Calculated properties

AlN, pair made of scandium incorporated on the aluminum sublattice and an aluminum monovacancy (ScAl–VAl), charge 0, spin 3/2, about Cs symmetry, nucleus: Al with 4 N at 1.87 to 1.89 Å, 1.87 Å from the atom with the most spin, mean of 2 alike, the lower in isotropic coupling's size of 2 such by PBEsol on HSE06 geometries -> e²qQ/h of ²⁷Al -2.80 MHz, site spin magnetisation (Voronoi-cell integration) 0.002 electrons
alpha-Al₂O₃ in R3̄c, ruthenium interstitial (Ruᵢ), charge +1, spin 1/2, about Ci symmetry, nucleus: Al with 6 O at 1.84 to 2.05 Å, 2.84 Å from the atom with the most spin, mean of 2 alike by DD-PBE0 on HSE06 geometries -> e²qQ/h of ²⁷Al -1.97 MHz, site spin magnetisation (Voronoi-cell integration) -0.002 electrons